Calculated properties

crystal & space group & system & functional & result \\
\hline
AsN$_{3}$Y$_{2}$ & Cm & - & r²SCAN & shear modulus G 74 GPa; elastic modulus (E) 184 GPa \\
LaPt2Si2 & I4/mmm & (100) surface & r²SCAN & vacuum work function 3.87 eV \\